compound & space group & case & functional & γ_surf [J m⁻²] \\
\hline
orthorhombic MgHgZnS3 & Imm2 & (0 1 0)-oriented surface, 8.0 Å thin film & PET-OMat-S+D3(BJ) (machine-learned potential) & 0.6 \\